Computed values

| compound | system | theory | atomic-sphere magnetic moment of the N at t = 5.2 fs [μB] | atomic-sphere magnetic moment of the N at t = 11.2 fs [μB] | atomic-sphere magnetic moment of the N at t = 17.76 fs [μB] | atomic-sphere magnetic moment of the N at t = 27.1 fs [μB] | atomic-sphere magnetic moment of the N at t = 37.62 fs [μB] | atomic-sphere magnetic moment of the N at t = 51.27 fs [μB] |
|---|---|---|---|---|---|---|---|---|
| bare (10$\bar{1}$0)-oriented GaN surface | recoil ejection of N from the surface, kick along the outward normal to the N atom, which has 3 N-Ga bonds to the surface and is outermost, 0.99 nm² cell at 0 K, one trajectory after a recoil of 8.135 eV | r2SCAN molecular dynamics | 0.00 | 0.00 | 1.27 | 1.53 | 1.67 | 1.77 |